Simulation summary

According to PBEsol on HSE06 geometries, a N_C-Cl_C pair in 4H-silicon carbide (P6₃mc) (4H polytype, charge -1, spin 1/2, on the hexagonal site of C and the hexagonal site of C, about C1 symmetry, nucleus: Si with 3 C at 1.83 to 1.84 Å and 1 Cl at 2.43 Å, with the most spin) (remark: the isotropic part lacks core polarization) has an isotropic hyperfine constant a(²⁹Si) of -86.6 MHz and a ²⁹Si anisotropic hyperfine parameter b (with A∥ = a + 2b) of -33.8 MHz.
According to HSE, a Zn_Si-S_Si pair in diamond cubic silicon (Fd3̄m) (charge +1, spin 1/2, about Cs symmetry, nucleus: Si with 4 Si at 2.35 to 2.37 Å, 2.36 Å from the atom with the most spin, mean of 2 alike) (remark: probably depends on the cell's size; the isotropic part lacks core polarization) has an isotropic hyperfine constant a(²⁹Si) of -6.68 MHz and a ²⁹Si anisotropic hyperfine parameter b (with A∥ = a + 2b) of -5.48 MHz.